Within r2SCAN-D4//PBE0-D3(BJ), the gas-phase reaction InH2(NMe2) → InH2 + NMe2 (remark: not checked against measurements) is found to have a bond dissociation enthalpy (BDE) at 298 K of 243.5 kJ mol⁻¹.

Within RPBE//rev-vdW-DF2, the reaction Rh(acac)(CO)2* + O* → Rh(acac)(CO)* + CO2* on Rh(111) (acac: acetylacetonate) (remark: this method puts whole depositions too far uphill) is found to have a reaction energy E<sub>rxn</sub>, non-interacting separate adsorbates of 0.21 eV.

Within PBE0-D3(BJ), the gas-phase reaction Te(SiMe3)Cl → TeCl + SiMe3 is found to have an initial-state Te-Si bond length for the ligand that is lost of 2.529 Å, a cumulative Wiberg-Mayer bond order of the leaving ligand to the remaining fragment of 0.91, a relaxed force constant of the dissociating bond of 144 N/m, a sum of Bader atomic charges over the leaving ligand in the reactant of 0.57 e and an electronic dissociation energy to unrelaxed fragments of 305 kJ mol⁻¹.

Within r2SCAN on r2SCAN+rVV10 geometries, a C atom (in CF2; bonded to 2 F, and to O and Si of the surface) of reacted CF2 (turned into CHF2O (with OH from the slab, on Si)) on α-quartz SiO<sub>2</sub>(0001) with a geminal silanol density of 9.7 nm⁻² (0.70 nm⁻² coverage) (remark: other products may be lower) is found to have a ground-state Bader charge of C of 1.16 e, a Bader charge on core-ionised C, counting the hole's positive charge of 0.51 e and a core-hole-induced increase in the adsorbate's Bader electron count (overestimates CT) of 0.81.